Calculated properties

F₅N₃OZr₄ (space group P2₁/c) / r2SCAN meta-GGA / mean Bader charge (Zr) 2.58 e / mean Bader charge (O) -1.35 e / mean Bader charge (N) -1.65 e / mean Bader charge (F) -0.80 e